DFT results

formula  case  theory  remark  log10 of the forward rate constant from the adsorbed state (s⁻¹) at 250 °C
amorphous HfO2 with 6.7 OH per nm²  reaction [C2H3O2]* + HfCp(OMe)3 → OMe* + [C2H3O2]Hf(C5H5)(OMe)2* (HfCp(OMe)3 = (cyclopentadienyl)trimethoxohafnium) at a full inhibitor layer of acetic acid (bound by AcOH + OH* → C2H3O2* + H2O; 6.7 per nm²), less one molecule per cell,, 1.19 nm² cell, gas at 10 Pa  transition-state theory on optB88-vdW//r²SCAN+rVV10  not checked against measurements; a higher saddle may lie on the way; an unconfirmed saddle; one patch of a glass that a learned potential made; with estimated vibrations  -4.0